Calculated properties

r2SCAN+rVV10//rev-vdW-DF2 gives the fragmentation of surface-bound AlH(CH3)2 into AlH(CH3) and CH3 adsorbates on Al-terminated Al3Ta(110) after preadsorption of 17.9 × 10¹⁴ Ta atoms/cm² (1.4 nm² cell) (remark: this method puts whole depositions too far uphill; it may split as it lands; an adsorbed state may be short-lived) a reaction energy for separately adsorbed reactants and products of -0.67 eV.